One HF molecule in amorphous SiBCN with 8 at.% H (Si28B24N54C8H10 model) (at one cell's lowest site, centred 2.08 Å from the nearest atom of the undisturbed glass, closest contact H to N 1.63 Å, at rest) was studied in r2SCAN+rVV10 (remark: the glass is a bond-switching model; for the intact gas, which may also react with the glass), where its maximum guest harmonic frequency in the frozen-host approximation equals 2850 1/cm, its 2nd highest harmonic frequency of the guest (host atoms fixed) equals 980 1/cm, its harmonic wavenumber ν̃ of the 3rd highest guest mode in a rigid glass matrix equals 910 1/cm, its 4th highest harmonic eigenfrequency of the guest with the glass immobilised equals 220 1/cm, its 5th highest harmonic eigenfrequency of the guest with the glass immobilised equals 120 1/cm and its 6th highest harmonic eigenfrequency of the guest with the glass immobilised equals 70 1/cm.
One H2O molecule in amorphous Si4O5N2 (at one cell's bottleneck, in a ring of 8 Si, 4 N and 4 O atoms, centred 1.59 Å from the nearest atom of the undisturbed glass, closest contact H to O 1.38 Å, at the transition state) was studied in r2SCAN+rVV10 (remark: a learned potential made the glass; for the intact gas, which may also react with the glass), where its 7th highest harmonic eigenfrequency of the guest with the glass immobilised equals 610 1/cm and its 8th highest harmonic eigenfrequency of the guest with the glass immobilised equals 460 1/cm.
One N2 molecule in densified form of amorphous SiO2 (at one cell's lowest site, centred 2.97 Å from the nearest atom of the undisturbed glass, closest contact N to O 2.97 Å, at rest) was studied in r2SCAN+rVV10 (remark: the glass is a bond-switching model), where its maximum guest harmonic frequency in the frozen-host approximation equals 2500 1/cm, its 2nd highest harmonic frequency of the guest (host atoms fixed) equals 160 1/cm, its harmonic wavenumber ν̃ of the 3rd highest guest mode in a rigid glass matrix equals 140 1/cm, its 4th highest harmonic eigenfrequency of the guest with the glass immobilised equals 130 1/cm, its 5th highest harmonic eigenfrequency of the guest with the glass immobilised equals 100 1/cm and its 6th highest harmonic eigenfrequency of the guest with the glass immobilised equals 90 1/cm.
One NH3 molecule in F-doped silicon oxide (SiOF) with 7 at.% F (amorphous Si36F8O68 model) (at one cell's lowest site, centred 2.32 Å from the nearest atom of the undisturbed glass, closest contact H to F 2.00 Å, at rest) was studied in r2SCAN+rVV10 (remark: the glass is a bond-switching model), where its maximum guest harmonic frequency in the frozen-host approximation equals 3540 1/cm, its 2nd highest harmonic frequency of the guest (host atoms fixed) equals 3520 1/cm, its harmonic wavenumber ν̃ of the 3rd highest guest mode in a rigid glass matrix equals 3410 1/cm, its 4th highest harmonic eigenfrequency of the guest with the glass immobilised equals 1630 1/cm, its 5th highest harmonic eigenfrequency of the guest with the glass immobilised equals 1620 1/cm and its 6th highest harmonic eigenfrequency of the guest with the glass immobilised equals 1310 1/cm.
Within r2SCAN+rVV10, one CO molecule in borophosphosilicate glass with three B and two P to 14 Si (modelled as Si28B6P4O75) (at one cell's lowest site, centred 2.86 Å from the nearest atom of the undisturbed glass, closest contact C to O 2.87 Å, at rest) (remark: the glass is a bond-switching model) is found to have a maximum guest harmonic frequency in the frozen-host approximation of 2170 1/cm, a 2nd highest harmonic frequency of the guest (host atoms fixed) of 210 1/cm, a harmonic wavenumber ν̃ of the 3rd highest guest mode in a rigid glass matrix of 140 1/cm, a 4th highest harmonic eigenfrequency of the guest with the glass immobilised of 100 1/cm, a 5th highest harmonic eigenfrequency of the guest with the glass immobilised of 80 1/cm and a 6th highest harmonic eigenfrequency of the guest with the glass immobilised of 60 1/cm.
Within r2SCAN+rVV10, one Ar atom in hydrogenated amorphous silicon nitride (SiN:H) with 20% H (modelled as Si44N62H26) (at one cell's lowest site, centred 2.05 Å from the nearest atom of the undisturbed glass, closest contact Ar to H 2.28 Å, at rest) (remark: the glass is a bond-switching model) is found to have a maximum guest harmonic frequency in the frozen-host approximation of 190 1/cm, a 2nd highest harmonic frequency of the guest (host atoms fixed) of 130 1/cm and a harmonic wavenumber ν̃ of the 3rd highest guest mode in a rigid glass matrix of 80 1/cm.
One He atom in glassy Al2O3 (at one cell's lowest site, centred 2.5 Å from the nearest atom of the undisturbed glass, closest contact He to O 2.53 Å, at rest) was studied in r2SCAN+rVV10 (remark: a learned potential made the glass), where its maximum guest harmonic frequency in the frozen-host approximation equals 340 1/cm, its 2nd highest harmonic frequency of the guest (host atoms fixed) equals 270 1/cm and its harmonic wavenumber ν̃ of the 3rd highest guest mode in a rigid glass matrix equals 220 1/cm.
One N2 molecule in organosilicate glass (SiCOH) with CH2 as a quarter of its bridges (modelled as Si32C16O48H32) (at one cell's lowest site, centred 3.03 Å from the nearest atom of the undisturbed glass, closest contact N to H 2.81 Å, at rest) was studied in r2SCAN+rVV10 (remark: the glass is a bond-switching model), where its maximum guest harmonic frequency in the frozen-host approximation equals 2490 1/cm, its 2nd highest harmonic frequency of the guest (host atoms fixed) equals 140 1/cm, its harmonic wavenumber ν̃ of the 3rd highest guest mode in a rigid glass matrix equals 100 1/cm, its 4th highest harmonic eigenfrequency of the guest with the glass immobilised equals 80 1/cm, its 5th highest harmonic eigenfrequency of the guest with the glass immobilised equals 60 1/cm and its 6th highest harmonic eigenfrequency of the guest with the glass immobilised equals 40 1/cm.
Within r2SCAN+rVV10, one H2O molecule in amorphous carbon-doped silicon oxide (SiCOH) with a methyl/Si molar ratio of one third (represented by Si30C10O55H30) (at one cell's lowest site, centred 2.31 Å from the nearest atom of the undisturbed glass, closest contact H to O 1.99 Å, at rest) (remark: the glass is a bond-switching model) is found to have a maximum guest harmonic frequency in the frozen-host approximation of 3830 1/cm, a 2nd highest harmonic frequency of the guest (host atoms fixed) of 3680 1/cm, a harmonic wavenumber ν̃ of the 3rd highest guest mode in a rigid glass matrix of 1630 1/cm, a 4th highest harmonic eigenfrequency of the guest with the glass immobilised of 510 1/cm, a 5th highest harmonic eigenfrequency of the guest with the glass immobilised of 310 1/cm and a 6th highest harmonic eigenfrequency of the guest with the glass immobilised of 240 1/cm.
One Ar atom in P2O5-SiO2 glass with an atomic ratio Si:P of 8:1 (model composition Si32P4O74) (at one cell's lowest site, centred 3.31 Å from the nearest atom of the undisturbed glass, closest contact Ar to O 3.32 Å, at rest) was studied in r2SCAN+rVV10 (remark: the glass is a bond-switching model), where its maximum guest harmonic frequency in the frozen-host approximation equals 60 1/cm, its 2nd highest harmonic frequency of the guest (host atoms fixed) equals 30 1/cm and its harmonic wavenumber ν̃ of the 3rd highest guest mode in a rigid glass matrix equals 20 1/cm.
One H2O molecule in glassy HfSiO4 (at one cell's bottleneck, centred 1.93 Å from the nearest atom of the undisturbed glass, closest contact H to O 1.71 Å, at the transition state) was studied in r2SCAN+rVV10 (remark: a learned potential made the glass; for the intact gas, which may also react with the glass; the gas only turns or shifts at the saddle; the barrier is only a lower bound for its path), where its maximum guest harmonic frequency in the frozen-host approximation equals 3720 1/cm, its 2nd highest harmonic frequency of the guest (host atoms fixed) equals 3240 1/cm, its harmonic wavenumber ν̃ of the 3rd highest guest mode in a rigid glass matrix equals 1640 1/cm, its 4th highest harmonic eigenfrequency of the guest with the glass immobilised equals 830 1/cm, its 5th highest harmonic eigenfrequency of the guest with the glass immobilised equals 620 1/cm and its 6th highest harmonic eigenfrequency of the guest with the glass immobilised equals 530 1/cm.
One H2O molecule in glassy AlN (at one cell's lowest site, centred 1.83 Å from the nearest atom of the undisturbed glass, closest contact H to N 1.36 Å, at rest) was studied in r2SCAN+rVV10 (remark: a learned potential made the glass; bonds of the glass change; for the intact gas, which may also react with the glass), where its 7th highest harmonic eigenfrequency of the guest with the glass immobilised equals 670 1/cm, its 8th highest harmonic eigenfrequency of the guest with the glass immobilised equals 450 1/cm and its 9th highest harmonic eigenfrequency of the guest with the glass immobilised equals 310 1/cm.
Within r2SCAN+rVV10, one H2O molecule in methyl-terminated OSG (SiCOH) with Me/Si = 1.0 (Si22C22O33H66 cell) (at one cell's bottleneck, centred 1.71 Å from the nearest atom of the undisturbed glass, closest contact H to O 1.87 Å, at the transition state) (remark: the glass is a bond-switching model; a lower path may be missing) is found to have a maximum guest harmonic frequency in the frozen-host approximation of 3780 1/cm, a 2nd highest harmonic frequency of the guest (host atoms fixed) of 3670 1/cm, a harmonic wavenumber ν̃ of the 3rd highest guest mode in a rigid glass matrix of 1610 1/cm, a 4th highest harmonic eigenfrequency of the guest with the glass immobilised of 590 1/cm, a 5th highest harmonic eigenfrequency of the guest with the glass immobilised of 470 1/cm and a 6th highest harmonic eigenfrequency of the guest with the glass immobilised of 360 1/cm.
One CO2 molecule in a-SiC:H (42 at.% H, Si40C44H60) (at one cell's bottleneck, centred 1.55 Å from the nearest atom of the undisturbed glass, closest contact O to H 1.92 Å, at the transition state) was studied in r2SCAN+rVV10 (remark: the glass is a bond-switching model; for the intact gas, which may also react with the glass), where its 7th highest harmonic eigenfrequency of the guest with the glass immobilised equals 170 1/cm and its 8th highest harmonic eigenfrequency of the guest with the glass immobilised equals 90 1/cm.
Within r2SCAN+rVV10, one Kr atom in glassy Si2N2O (at one cell's bottleneck, in a ring of 6 Si, 3 N and 3 O atoms, centred 1.46 Å from the nearest atom of the undisturbed glass, closest contact Kr to Si 2.24 Å, at the transition state) (remark: a learned potential made the glass; bonds of the glass change) is found to have a maximum guest harmonic frequency in the frozen-host approximation of 290 1/cm and a 2nd highest harmonic frequency of the guest (host atoms fixed) of 190 1/cm.
One CH4 molecule in carbon-doped oxide (SiCOH) with two CH3 for every three Si (amorphous Si27C18O45H54 model) (at one cell's lowest site, centred 2.58 Å from the nearest atom of the undisturbed glass, closest contact H to H 2.34 Å, at rest) was studied in r2SCAN+rVV10 (remark: the glass is a bond-switching model), where its maximum guest harmonic frequency in the frozen-host approximation equals 3150 1/cm, its 2nd highest harmonic frequency of the guest (host atoms fixed) equals 3140 1/cm, its harmonic wavenumber ν̃ of the 3rd highest guest mode in a rigid glass matrix equals 3130 1/cm, its 4th highest harmonic eigenfrequency of the guest with the glass immobilised equals 3010 1/cm, its 5th highest harmonic eigenfrequency of the guest with the glass immobilised equals 1550 1/cm and its 6th highest harmonic eigenfrequency of the guest with the glass immobilised equals 1540 1/cm.
One CO2 molecule in a-SiCN:H with 21 at.% H (modeled as Si46N32C26H28) (at one cell's lowest site, centred 2.44 Å from the nearest atom of the undisturbed glass, closest contact C to H 2.52 Å, at rest) was studied in r2SCAN+rVV10 (remark: the glass is a bond-switching model; for the intact gas, which may also react with the glass), where its 7th highest harmonic eigenfrequency of the guest with the glass immobilised equals 90 1/cm, its 8th highest harmonic eigenfrequency of the guest with the glass immobilised equals 70 1/cm and its 9th highest harmonic eigenfrequency of the guest with the glass immobilised equals 50 1/cm.
One NH3 molecule in hydrogenated amorphous silicon carbonitride (SiCN:H) with 39% H (modelled as Si36N22C28H54) (at one cell's lowest site, centred 2.51 Å from the nearest atom of the undisturbed glass, closest contact H to H 2.26 Å, at rest) was studied in r2SCAN+rVV10 (remark: the glass is a bond-switching model), where its 7th highest harmonic eigenfrequency of the guest with the glass immobilised equals 340 1/cm, its 8th highest harmonic eigenfrequency of the guest with the glass immobilised equals 230 1/cm, its 9th highest harmonic eigenfrequency of the guest with the glass immobilised equals 180 1/cm, its 10th highest harmonic eigenfrequency of the guest with the glass immobilised equals 140 1/cm, its 11th highest harmonic eigenfrequency of the guest with the glass immobilised equals 110 1/cm and its 12th highest harmonic eigenfrequency of the guest with the glass immobilised equals 100 1/cm.
One Ar atom in glassy GeS2 (at one cell's bottleneck, centred 2.17 Å from the nearest atom of the undisturbed glass, closest contact Ar to S 3.23 Å, at the transition state) was studied in r2SCAN+rVV10 (remark: a learned potential made the glass; the top is approximate, as no saddle converged), where its maximum guest harmonic frequency in the frozen-host approximation equals 150 1/cm and its 2nd highest harmonic frequency of the guest (host atoms fixed) equals 80 1/cm.
One CO molecule in amorphous SiO2 with one OH group to six Si (modelled as Si36O75H6) (at one cell's lowest site, centred 3.17 Å from the nearest atom of the undisturbed glass, closest contact C to O 3.15 Å, at rest) was studied in r2SCAN+rVV10 (remark: the glass is a bond-switching model), where its maximum guest harmonic frequency in the frozen-host approximation equals 2180 1/cm, its 2nd highest harmonic frequency of the guest (host atoms fixed) equals 130 1/cm, its harmonic wavenumber ν̃ of the 3rd highest guest mode in a rigid glass matrix equals 100 1/cm, its 4th highest harmonic eigenfrequency of the guest with the glass immobilised equals 80 1/cm and its 5th highest harmonic eigenfrequency of the guest with the glass immobilised equals 70 1/cm.
Within r2SCAN+rVV10, one Kr atom in amorphous SiOCN with 11% H (modelled as Si40O40N18C10H14) (at one cell's bottleneck, in a ring of 9 Si, 6 N and 3 O atoms, centred 1.64 Å from the nearest atom of the undisturbed glass, closest contact Kr to H 2.42 Å, at the transition state) (remark: the glass is a bond-switching model) is found to have a maximum guest harmonic frequency in the frozen-host approximation of 170 1/cm and a 2nd highest harmonic frequency of the guest (host atoms fixed) of 120 1/cm.
Within r2SCAN+rVV10, one NH3 molecule in amorphous hydrogenated carbon (a-C:H) containing 36 at.% hydrogen (C96H54 model) (at one cell's bottleneck, in a ring of 26 C atoms, centred 1.48 Å from the nearest atom of the undisturbed glass, closest contact N to H 1.78 Å, at the transition state) (remark: the glass is a bond-switching model; for the intact gas, which may also react with the glass) is found to have a 7th highest harmonic eigenfrequency of the guest with the glass immobilised of 610 1/cm, a 8th highest harmonic eigenfrequency of the guest with the glass immobilised of 530 1/cm, a 9th highest harmonic eigenfrequency of the guest with the glass immobilised of 520 1/cm, a 10th highest harmonic eigenfrequency of the guest with the glass immobilised of 450 1/cm and a 11th highest harmonic eigenfrequency of the guest with the glass immobilised of 310 1/cm.
Within r2SCAN+rVV10, one CO molecule in a-SiOC (9 at.% C, H-free, Si42C10O64 supercell) (at one cell's bottleneck, in a ring of 12 Si, 1 C and 11 O atoms, centred 2.84 Å from the nearest atom of the undisturbed glass, closest contact C to O 2.85 Å, at the transition state) (remark: the glass is a bond-switching model; for the intact gas, which may also react with the glass) is found to have a maximum guest harmonic frequency in the frozen-host approximation of 2170 1/cm, a 2nd highest harmonic frequency of the guest (host atoms fixed) of 180 1/cm, a harmonic wavenumber ν̃ of the 3rd highest guest mode in a rigid glass matrix of 130 1/cm, a 4th highest harmonic eigenfrequency of the guest with the glass immobilised of 120 1/cm and a 5th highest harmonic eigenfrequency of the guest with the glass immobilised of 80 1/cm.
Within r2SCAN+rVV10, one N2 molecule in amorphous sp²-bonded BN (at one cell's bottleneck, in a ring of 5 B and 5 N atoms, centred 1.93 Å from the nearest atom of the undisturbed glass, closest contact N to B 1.95 Å, at the transition state) (remark: the glass is a bond-switching model; for the intact gas, which may also react with the glass) is found to have a maximum guest harmonic frequency in the frozen-host approximation of 2160 1/cm, a 2nd highest harmonic frequency of the guest (host atoms fixed) of 500 1/cm, a harmonic wavenumber ν̃ of the 3rd highest guest mode in a rigid glass matrix of 490 1/cm, a 4th highest harmonic eigenfrequency of the guest with the glass immobilised of 460 1/cm and a 5th highest harmonic eigenfrequency of the guest with the glass immobilised of 400 1/cm.